Relaxed structures from a DFT study of the gas-phase protolysis Hf(CH3O)4 + N2H4 → Hf(NH2NH)(CH3O)3 + CH3OH

They can include metastable forms and fragments. Learned potentials proposed many of the starting structures.

A free molecule (3 C, 12 H, 1 Hf, 2 N and 3 O atoms, singlet), relaxed in ωB97X-D3(BJ):
21
pbc="F F F"
Hf 0.055 -0.178 -0.174
C -0.934 -1.156 2.856
H -1.185 -0.283 3.487
H -0.13 -1.721 3.364
H -1.827 -1.806 2.809
O -0.537 -0.757 1.585
C 3.306 0.479 0.05
H 3.858 -0.195 -0.63
H 3.689 0.316 1.074
H 3.54 1.52 -0.239
O 1.938 0.24 -0.012
C -1.398 2.636 -1.208
H -1.22 3.441 -0.471
H -2.491 2.534 -1.338
H -0.971 2.964 -2.174
O -0.829 1.439 -0.791
N 0.004 -1.689 -1.571
H 0.281 -2.379 -2.251
N -1.404 -1.618 -1.324
H -1.794 -2.46 -0.913
H -1.95 -1.327 -2.128

The reactants' complex (4 C, 16 H, 1 Hf, 2 N and 4 O atoms, singlet), relaxed in ωB97X-D3(BJ):
27
pbc="F F F"
Hf -0.03 0.067 0.167
C 2.092 -0.681 -2.028
H 2.116 -0.16 -3.003
H 2.446 -1.716 -2.191
H 2.813 -0.178 -1.357
O 0.795 -0.678 -1.493
C -2.274 2.35 -0.581
H -2.997 2.639 0.204
H -2.821 1.801 -1.37
H -1.877 3.278 -1.03
O -1.246 1.576 -0.046
C 2.598 1.573 1.535
H 3.513 1.507 0.918
H 2.841 1.186 2.542
H 2.333 2.642 1.637
O 1.557 0.851 0.962
C -0.03 -1.556 2.872
H 0.212 -2.632 2.948
H -0.796 -1.33 3.636
H 0.883 -0.986 3.129
O -0.497 -1.242 1.589
N -1.956 -1.102 -2.221
H -2.396 -1.93 -2.608
H -0.996 -1.052 -2.554
N -1.858 -1.206 -0.801
H -2.719 -0.866 -0.386
H -1.706 -2.156 -0.469
